Simulation summary

monoclinic Cu2Ga2S3Se (space group C2), C2 ordering, 42% unlike pairs by HSEsol (remark: doubtful: it includes the strain energy of another functional's geometry) -> energy difference ΔE with respect to the C2 arrangement having 50% dissimilar-atom pairs 3.578 meV atom⁻¹